Computed values

According to r²SCAN, a vanadium dopant on a Si site in beta-silicon nitride [P63/m] (q = -1, spin state 2S = 2) has a nearest-neighbor V–N distance of 1.88 Å, a V–N stretching force constant for the nearest N atom of 16.0 eV/Å², a 2nd to 3rd shortest V–N interatomic distance of 1.93 Å, a radial force constant kr between V and each of the 2nd to 3rd closest neighbouring N atoms of 13.3 eV/Å², a separation between vanadium and its 4th closest neighboring nitrogen atom of 1.95 Å and a k_stretch(V–N) for the 4th nearest N of 11.5 eV/Å².